DFT results

gaseous (tert-butylimido)tris(ethylmethylamido)tantalum (Ta(NtBu)(NEtMe)3), C atom (bonded to N and 3 C), isolated molecule by r²SCAN ΔSCF on r²SCAN+rVV10 geometries (remark: its lab check passed, but lacked some of these elements) → E_B(C 1s) (E_vac = 0, calibrated to one experimental line) 290.77 eV, C 1s XPS peak shift in binding energy, referenced to C with 4 bonded H neighbours in CH₄ vapour -0.07 eV, initial-state contribution to the carbon 1s chemical shift from carbon with 4 bonded hydrogen neighbours in CH₄ vapour 1.43 eV, C 1s core-level shift minus its initial-state part, relative to C bonded to 4 H in gas-phase CH₄ -1.50 eV
clean Cu(111) surface, bis(ethylcyclopentadienyl)ruthenium adsorbed on a full inhibitor layer of pyridine (bound by pyridine → C5H4N* + ½ H2; 4.7 per nm²), 1.48 nm² cell, gas at 10 Pa by transition-state theory on rev-vdW-DF2//r²SCAN+rVV10 (remark: not checked against measurements; with estimated vibrations) → log10 of the equilibrium fractional coverage by the intact molecule at 250 °C, ignoring reactions -10.1